We ran r2SCAN+rVV10 on Hᵢ in trigonal YTbSb₂ [No. 164] (remark: in a cell of 12 atoms) and found that its H binding energy (one added atom) is -0.70 eV and its change in cell volume induced by one extra hydrogen atom is 2.7 Å3.

We ran r²SCAN on Hᵢ in tetragonal SnAlLiSiN₄ [No. 82] (remark: may include the filling of a band) and found that its H binding energy (one added atom) is -1.94 eV.

When Hᵢ in monoclinic Bi₂LuNa₃Te₆ [No. 12] is calculated with r2SCAN+rVV10, the H binding energy (one added atom) is -1.60 eV, the change in cell volume induced by one extra hydrogen atom is 11.9 Å3 and the change in total magnetic moment of the cell on adding one H atom is 1 μB.

We ran r²SCAN on Hᵢ in orthorhombic CoZrSc₂ [No. 62] and found that its H binding energy (one added atom) is 0.76 eV, its change in cell volume induced by one extra hydrogen atom is 0.5 Å3 and its change in total magnetic moment of the cell on adding one H atom is 1.61 μB.